Calculated properties

Ti₂RhSi₂ (space group C2/m, #12) was studied in DFT-r2SCAN, where its mean Bader charge (Ti) equals 1.37 e, its mean Bader charge (Rh) equals -1.52 e and its mean Bader charge (Si) equals -0.61 e.
Within DFT-r2SCAN, MnRu₃Ir₁₂ (space group P4/mmm, #123) is found to have a mean Bader charge (Mn) of 1.02 e, a mean Bader charge (Ru) of 0.38 e and a mean Bader charge (Ir) of -0.18 e.
Within DFT-r2SCAN, Hf₄MnBi₂ (space group I4/mcm, #140) is found to have a mean Bader charge (Hf) of 1.06 e, a mean Bader charge (Mn) of -1.71 e and a mean Bader charge (Bi) of -1.27 e.
Within r2SCAN+rVV10, Sr₂MgBr₆ (space group P2₁/c, #14) is found to have a mean Bader charge (Sr) of 1.61 e, a mean Bader charge (Mg) of 1.71 e and a mean Bader charge (Br) of -0.82 e.
Zr₅Mn₄Cu (space group P4/mmm, #123) was studied in DFT-r2SCAN, where its mean Bader charge (Zr) equals 0.89 e, its mean Bader charge (Mn) equals -0.81 e and its mean Bader charge (Cu) equals -1.22 e.
Ta₇Nb (space group I4/mmm, #139) was studied in DFT-r2SCAN, where its mean Bader charge (Ta) equals -0.03 e and its mean Bader charge (Nb) equals 0.18 e.
TaVB (space group Pnma) was studied in DFT-r2SCAN, where its mean Bader charge (Ta) equals 1.00 e, its mean Bader charge (V) equals 0.68 e and its mean Bader charge (B) equals -1.68 e.
Within DFT-r2SCAN, Y₂MgIn₃ (space group Fmmm, #69) is found to have a mean Bader charge (Y) of 1.37 e, a mean Bader charge (Mg) of 1.35 e and a mean Bader charge (In) of -1.36 e.
Zr₃S₄ (space group Cmmm, #65) was studied in DFT-r2SCAN, where its mean Bader charge (Zr) equals 1.85 e and its mean Bader charge (S) equals -1.39 e.
Within DFT-r2SCAN, LaAuGa (space group C2/m, #12) is found to have a mean Bader charge (La) of 1.57 e, a mean Bader charge (Au) of -1.22 e and a mean Bader charge (Ga) of -0.34 e.
Cr₂VO₆ (space group Pbcn, #60) was studied in r2SCAN+U, where its mean Bader charge (Cr) equals 2.01 e, its mean Bader charge (V) equals 2.38 e and its mean Bader charge (O) equals -1.07 e.
Within r2SCAN+U, NiIrAsO₆ (space group P3̄1c, #163) is found to have a mean Bader charge (Ni) of 1.44 e, a mean Bader charge (Ir) of 2.04 e, a mean Bader charge (As) of 2.81 e and a mean Bader charge (O) of -1.05 e.
La₆PdSn₂ (space group P6̄2m, #189) was studied in DFT-r2SCAN, where its mean Bader charge (La) equals 0.96 e, its mean Bader charge (Pd) equals -1.99 e and its mean Bader charge (Sn) equals -1.88 e.
Sr₂Ca₆RhAu (space group Fm3̄m, #225) was studied in DFT-r2SCAN, where its mean Bader charge (Sr) equals 0.65 e, its mean Bader charge (Ca) equals 1.00 e, its mean Bader charge (Rh) equals -4.17 e and its mean Bader charge (Au) equals -3.16 e.
Within DFT-r2SCAN, HfZr₃In₂C₂ (space group P3m1, #156) is found to have a mean Bader charge (Hf) of 1.64 e, a mean Bader charge (Zr) of 1.59 e, a mean Bader charge (In) of -0.95 e and a mean Bader charge (C) of -2.26 e.
Hf2ZrRu3 (space group P4/mmm) was studied in DFT-r2SCAN, where its mean Bader charge (Hf) equals 1.58 e, its mean Bader charge (Zr) equals 1.56 e and its mean Bader charge (Ru) equals -1.57 e.
Hf₆CoZn₅ (space group Immm, #71) was studied in DFT-r2SCAN, where its mean Bader charge (Hf) equals 1.13 e, its mean Bader charge (Co) equals -1.29 e and its mean Bader charge (Zn) equals -1.09 e.
Within DFT-r2SCAN, Ti₃SnO (space group Pm3̄m, #221) is found to have a mean Bader charge (Ti) of 1.10 e, a mean Bader charge (Sn) of -1.75 e and a mean Bader charge (O) of -1.55 e.
MoFe₅Pt₆ (space group Immm, #71) was studied in DFT-r2SCAN, where its mean Bader charge (Mo) equals 1.04 e, its mean Bader charge (Fe) equals 0.72 e and its mean Bader charge (Pt) equals -0.77 e.
Ag4Zn5Sn (space group Immm) was studied in DFT-r2SCAN, where its mean Bader charge (Ag) equals -0.22 e, its mean Bader charge (Zn) equals 0.15 e and its mean Bader charge (Sn) equals 0.13 e.
CaIn2Sb (space group P4/mmm) was studied in r2SCAN+rVV10, where its mean Bader charge (Ca) equals 1.35 e, its mean Bader charge (In) equals -0.14 e and its mean Bader charge (Sb) equals -1.06 e.
C₅H₅ON₃ (space group P1̄, #2) was studied in r2SCAN+rVV10, where its mean Bader charge (C) equals 0.76 e, its mean Bader charge (H) equals 0.27 e, its mean Bader charge (O) equals -1.25 e and its mean Bader charge (N) equals -1.30 e.
LiCa₂Pt₄Si₃ (space group P4̄m2, #115) was studied in DFT-r2SCAN, where its mean Bader charge (Li) equals 0.85 e, its mean Bader charge (Ca) equals 1.44 e, its mean Bader charge (Pt) equals -1.58 e and its mean Bader charge (Si) equals 0.86 e.
Within DFT-r2SCAN, Ba₅Ga₂Al₃Ge (space group P6̄m2, #187) is found to have a mean Bader charge (Ba) of 1.08 e, a mean Bader charge (Ga) of -1.60 e, a mean Bader charge (Al) of -0.03 e and a mean Bader charge (Ge) of -2.11 e.